DFT results

Calculations on tris(acetylacetonato)rhodium adsorbed on a full inhibitor layer of aniline (bound by aniline → C6H6N* + ½ H2; 1.9 per nm²), less one molecule per cell, on clean ruthenium (0001) surface (1.57 nm² of surface per supercell) with r2SCAN+rVV10 yield a shortest distance from the molecule's O to the surface's Ru of 2.14 Å, a shortest distance from the molecule's C to the surface's Ru of 2.13 Å, a z(Rh, precursor) − z(top heavy atom, undisturbed layer) of 1.3 Å and a Q_Bader(adsorbate) of -0.99 e.